orthorhombic In₃GaAl₂As₆ [C222, #21], using the In₃GaAl₂Sb₆ cell parameters; r2SCAN; average nearest-neighbor distance 2.717 Å; mean bond length between the As site and its 4 nearest neighbours 2.755 Å
monoclinic Sr₂SnCl₈ [C2/m, #12]; HSE06; strong optical absorption onset E_onset at 10 μm⁻¹ 5.080 eV; reflectance at 589 nm 8.020 %; index of refraction at 589 nm 1.790; extinction coefficient k at 589 nm 0.000; index of refraction at 193 nm 2.041; extinction coefficient k at 193 nm 0.032
LaCoIn4 [Cmcm]; PBEsol; volume 22.1 A^3/atom
orthorhombic PdGeS [Pca2₁, #29], (010)-plane biaxial strain: +1.5%; PBEsol; volume 17.1 A^3/atom